First-principles data

Formula; Symmetry; Theory; Remark; Result
PdGeSe; #29; r²SCAN+rVV10; -; net magnetization 0.0 Bohr magnetons per atom
Sb4Te3; #160; rev-vdW-DF2; -; "crystallographic density Dx 6.23 g/cc; DOS at the Fermi level 0.025 per eV per atom"
Rb2LiGdCl6; Fm-3m; r²SCAN+rVV10; the magnetic order is undecided; net magnetization 0.7 Bohr magnetons per atom
La5Sn3C; P63/mcm; r²SCAN+rVV10; -; average volume per atom 30 Å3/atom